| crystal | symmetry | theory | remark | formation enthalpy [eV/atom] |
|---|---|---|---|---|
| Mo2Se5Ta2Te3 | P3m1 | revTPSS | doubtful: it includes the strain energy of another functional's geometry | -0.56 |